Simulation summary

* beta-silicon nitride, Nb dopant on a Si site (NbSi), global-minimum configuration found for each charge state: HSE06 (remark: not checked against measurements) E(+1/0) - E_VBM 2.56 eV, pressure coefficient of the (+1/0) transition level relative to the valence band maximum 9 meV/GPa, rate of change with pressure of EC − ET for the (+1/0) level 4 meV/GPa
* amorphous Ga-Zn oxide (Ga:Zn = 5:1), Ga atom (neighbours O at 1.86, 1.86, 1.88 and 1.89 Å; nearest metal Ga at 2.94 Å; 4.07 Å from the defect) at an O vacancy holding two H (charge +1; as one H on metal and a hydroxyl; the missing O was bonded to 3 Ga; nearest metals Ga at 1.8 Å, Ga at 1.9 Å, Ga at 2.3 Å, Zn at 2.8 Å and Ga at 3.0 Å): r2SCAN (remark: not checked against measurements; a learned potential made the glass; this method's Ga and In couplings were 30 to 70% too small in two measured radicals; the isotropic part lacks core polarization; this form is never the stable one in HSE06) a_iso for ⁶⁹Ga 45.1 MHz, smallest-magnitude principal value of the ⁶⁹Ga hyperfine tensor 43.9 MHz, ⁶⁹Ga hyperfine principal value (intermediate in magnitude) 44.3 MHz, principal ⁶⁹Ga HFCC (largest in magnitude) 47.1 MHz